Computed values

- ligand-exchange pathway from MoH(O)2Br + BH3 to MoH2(O)2 + BH2Br in the gas phase: r2SCAN-D4//ωB97X-D3(BJ) (remark: not checked against measurements) ΔH_rxn at 298 K 68.9 kJ mol⁻¹
- ligand-exchange pathway from GaF3 + Ga(CH3)3 to Ga(CH3)F2 + Ga(CH3)2F in the gas phase: PW6B95-D3(BJ)//ωB97X-D3(BJ) (remark: not checked against measurements) ΔH_rxn at 298 K -76.7 kJ mol⁻¹
- the gas-phase protolysis B(CH3)3 + CH3SH → B(CH3)2(SCH3) + CH4: PBE0-D3(BJ)//ωB97X-D3(BJ) ΔH_rxn at 298 K -92.0 kJ mol⁻¹
- gas-phase abstraction Co(Me-amd)2 + H → Co(CH3NC(CH2)NCH3)(Me-amd) + H2, Me-amd: N,N'-dimethylacetamidinate: ωB97M-V//ωB97X-D3(BJ) (remark: this method missed its lab check on transition metals' reaction enthalpies; a ground state's spin is unsure) ΔH_rxn at 298 K -21.6 kJ mol⁻¹, ΔG_r at 1 bar and 100 °C -29.1 kJ mol⁻¹, ΔG_r at 1 bar and 200 °C -31.7 kJ mol⁻¹, ΔG_r at 1 bar and 300 °C -34.4 kJ mol⁻¹, ΔG_r at 1 bar and 400 °C -37.3 kJ mol⁻¹
- GeCl4 + PH3 → GeCl3PH2 + HCl (gas-phase protonolysis): CCSD(T)//ωB97X-D3(BJ) ΔH_rxn at 298 K 25.6 kJ mol⁻¹
- Al(CH3O)2(CH3) + CH3OH → Al(CH3O)3 + CH4 (gas-phase protonolysis): PBE0-D3(BJ)//ωB97X-D3(BJ) ΔH_rxn at 298 K -120.3 kJ mol⁻¹
- the gas-phase protolysis NbH3Cp2 + N2H4 → NbH2(NH2NH)Cp2 + H2: ωB97M-V//ωB97X-D3(BJ) (remark: this method missed its lab check on transition metals' reaction enthalpies) ΔH_rxn at 298 K 33.9 kJ mol⁻¹, ΔG_r at 1 bar and 100 °C 47.1 kJ mol⁻¹, ΔG_r at 1 bar and 200 °C 50.2 kJ mol⁻¹, ΔG_r at 1 bar and 300 °C 52.9 kJ mol⁻¹, ΔG_r at 1 bar and 400 °C 55.3 kJ mol⁻¹
- MoO2(OH)Br + H2O → MoO2(OH)2 + HBr (gas-phase protonolysis): CCSD(T)//ωB97X-D3(BJ) (remark: the same calculation in ωB97M-V missed its lab check on transition metals' reaction enthalpies) ΔH_rxn at 298 K 36.2 kJ mol⁻¹
- the gas-phase protolysis SnCl4 + (CH3)3CNH2 → Sn((CH3)3CNH)Cl3 + HCl: PW6B95-D3(BJ)//ωB97X-D3(BJ) ΔH_rxn at 298 K 56.4 kJ mol⁻¹
- gas-phase protolysis Rh(hfac)(CO)2 + (CH3)3CNH2 → Rh((CH3)3CNH)(CO)2 + Hhfac, Hhfac: hexafluoroacetylacetone (enol), hfac: hexafluoroacetylacetonate: PW6B95-D3(BJ)//ωB97X-D3(BJ) (remark: the same calculation in ωB97M-V missed its lab check on transition metals' reaction enthalpies) ΔH_rxn at 298 K 151.7 kJ mol⁻¹
- the gas-phase protolysis WCl5 + CH3C(O)OH → W(CH3C(O)O)Cl4 + HCl: ωB97M-V//ωB97X-D3(BJ) (remark: this method missed its lab check on transition metals' reaction enthalpies; strong spin-orbit coupling is left out) ΔH_rxn at 298 K -44.2 kJ mol⁻¹, ΔG_r at 1 bar and 100 °C -32.7 kJ mol⁻¹, ΔG_r at 1 bar and 200 °C -29.8 kJ mol⁻¹, ΔG_r at 1 bar and 300 °C -27.0 kJ mol⁻¹, ΔG_r at 1 bar and 400 °C -24.3 kJ mol⁻¹
- gas-phase reaction CH2CCHNH2 → CHCCHNH + H2: r2SCAN-D4//PBE0-D3(BJ) (remark: not checked against measurements) enthalpy of reaction at 298 K 136.9 kJ mol⁻¹